Computed values

- transition state of the gas-phase ligand exchange Si(CH3)3(N(CH3)2) + GeH4 → SiH(CH3)3 + GeH3N(CH3)2, singlet-state reaction: ωB97X-D3(BJ) magnitude of the imaginary vibrational frequency 134 1/cm, d(Si–Ge) of the additional bond between the reactants 2.97 Å, MBO(Si–Ge) for the additional bond between reactants 1 and 2 0.13, total Hirshfeld charge of the reactant 1 fragment 0.04 e
- an adlayer of EtCp on Al-terminated Ni2Al3(10-11), 1.93 nm² cell: r2SCAN+rVV10//rev-vdW-DF2 (remark: not checked against measurements) mean formation energy per adsorbate at 0.5 per nm², against CH4(g) and H2(g) 6.18 eV, mean formation energy per adsorbate at 1.0 per nm², against CH4(g) and H2(g) 6.26 eV, mean formation energy per adsorbate at 1.6 per nm², against CH4(g) and H2(g) 6.36 eV, mean formation energy per adsorbate at 2.1 per nm², against CH4(g) and H2(g) 6.42 eV, mean formation energy per adsorbate at 2.6 per nm², against CH4(g) and H2(g) 6.56 eV, mean formation energy per adsorbate at 3.1 per nm², against CH4(g) and H2(g) 6.77 eV
- hydroxylated hexagonal La2O3(0001) surface at a coverage of 10.0 OH nm⁻², C atom (bonded to 3 H and C; one of 2 alike) of intact adsorbed acetylacetone (enol), surface coverage 0.83 nm⁻²: r2SCAN ΔSCF on r2SCAN+rVV10 geometries (remark: its lab check passed, but had no case like this; one of several forms of this termination; the surface is metastable, as it has a lower form; at best metastable, as a reacted form is lower; a bond of the surface opens; a little less sure, as it converged slowly) C 1s BE (vs. E_vac of the adsorbate-free surface, one-point calibration to experiment) 288.63 eV
- SiF/Ti5Si3(0001), Si/Ti-terminated surface, simulation cell of 1.44 nm² in the surface plane: rev-vdW-DF2 surface work function at 9.7 adsorbates/nm² 6.52 eV, mean atoms-in-molecules (Bader) net charge per adsorbate at 9.7 per square nanometre -0.22 e, surface work function at 12.5 adsorbates/nm² 6.50 eV, mean atoms-in-molecules (Bader) net charge per adsorbate at 12.5 per square nanometre -0.21 e, surface work function at 13.2 adsorbates/nm² 6.33 eV, mean atoms-in-molecules (Bader) net charge per adsorbate at 13.2 per square nanometre -0.22 e
- gaseous Te(NH2)(NEtMe), name: amido(ethylmethylamido)tellurium: binary-encounter-Bethe (BEB) theory on G0W0 levels//ωB97X-D3(BJ) (remark: not checked against measurements) electron-impact ionization rate constant (Maxwellian EEDF, Te = 2 eV) 1.1e-15 m³/s, electron-impact ionization rate constant (Maxwellian EEDF, Te = 3 eV) 6.8e-15 m³/s, electron-impact ionization rate constant (Maxwellian EEDF, Te = 5 eV) 3.5e-14 m³/s, electron-impact ionization rate constant (Maxwellian EEDF, Te = 10 eV) 1.6e-13 m³/s
- polar orthorhombic (Pca21) Hf0.5Zr0.5O2 with Sr on 6.25% of the cation sites and compensating vacancies on 3.12% of the O sites, polar-phase (111) in-plane lattice, ε∥ = +2%, this phase in its lowest-energy epitaxial orientation, single quasirandom Hf15Zr15Sr2O62 supercell: DFT-PBEsol (remark: not checked against measurements; the best-oriented polar phase is strongly distorted) total energy relative to the ferroelectric orthorhombic (Pca2_1) film 0.0 meV per formula unit
- amorphous InGaZnO4 surface with OH at an areal density of 6.9 nm⁻², N atom (in C8H20N2OTa; bonded to 2 C and Ta) of the adsorbed product of the step O-Ta(NtBu)(NEt2)2* + H2O → O-Ta(NtBu)(NEt2)(OH)* + HNEt2 (earlier: Ta(NtBu)(NEt2)3 binds at O-H and loses NEt2 as HNEt2), surface coverage 0.86 nm⁻²: r2SCAN ΔSCF on r2SCAN+rVV10 geometries (remark: not checked against measurements; one small patch, and a learned potential made the glass; the surface is metastable, as it has a lower form; the product may have lower forms) ΔBE(N 1s) relative to N coordinated to 2 C and one Ta in gaseous Ta(NtBu)(NEt2)3 -0.81 eV, initial-state part of the N 1s shift (relative to N bonded to 2 C and Ta in gaseous Ta(NtBu)(NEt2)3) 0.02 eV, final-state (screening) part of the N 1s shift (relative to N bonded to 2 C and Ta in gaseous Ta(NtBu)(NEt2)3) -0.83 eV
- gaseous PbBr2, name: lead dibromide: G0W0@ωB97X-D3(BJ)//ωB97X-D3(BJ) (remark: not checked against measurements) binding energy of occupied level 8 counted down from the HOMO, degenerate levels counted once 23.4 eV